Computed values

Formula	System	Method	Remark	Breaking Ti-C bond distance at the TS [Å]	Absolute value of the transition-state imaginary frequency, frozen slab [cm^-1]	net QTAIM charge on the adsorbate in the transition state [e]	ZPE correction to the forward barrier [eV]
reaction Ti(N(CH3)2)3(Cp)* → Ti(N(CH3)2)3* + (Cp)* on Si-terminated C54-TiSi2(111) precovered with 8.8 Cl per nm²	1.82 nm² cell	rev-vdW-DF2	the surface itself rearranges; counts from the reactant's rearranged layer; may include a further rebuilding of the surface; a lower path may have been missed	3.12	44	0.70	-0.08